| compound | system | functional | remark | mean cation–F bond length for 2-coordinate F on the positively polarized surface [Å] | average Bader charge of 2-fold coordinated F on the positive polar surface [e] | mean cation–O bond length for 3-coordinate O on the positively polarized surface [Å] | average Bader charge of 3-fold coordinated O on the positive polar surface [e] |
|---|---|---|---|---|---|---|---|
| freestanding Hf₀.₅Zr₀.₅O₂ membrane with (001) faces and 6 cation layers, derived from the polar oIII polymorph (Pca2_1) | c is the polar axis, cation planes alternate between Hf and Zr, top and bottom surfaces each gain 1 HF per cell (26 Å²), face names follow the as-cut polarization | r2SCAN+rVV10 | not checked against measurements; the film left that phase as it relaxed, and what it became depends on the search | 2.13 | -0.76 | 2.09 | -1.31 |